Crystal  System  Functional  ∫(ρ↑ − ρ↓) dV over the atom's Voronoi cell [electrons]
α-Al₂O₃  pair made of a Si dopant on an Al site and a C dopant on an O site (Si_Al–C_O), charge +2, spin 1/2, about C1 symmetry, nucleus: Si with 5 O at 1.78 to 1.92 Å and 1 C at 1.87 Å, part of the defect, 1.87 Å from the atom with the most spin  DD-PBE0 on HSE06 geometries  -0.002